First-principles data

| Compound | Case | Theory | Remark | ΔE$_{mix}$ vs. isostructural 2D MoTe$_{2}$ and 2D WTe$_{2}$ [meV/atom] |
|---|---|---|---|---|
| ordered Mo$_{0.25}$W$_{0.75}$Te$_{2}$ | atomically thin sheet | DFT-HSE06 | doubtful: it includes the strain energy of another functional's geometry | -1.055 |
| MoWTe4 | sheet | DFT-HSE06 | doubtful: it includes the strain energy of another functional's geometry | -1.420 |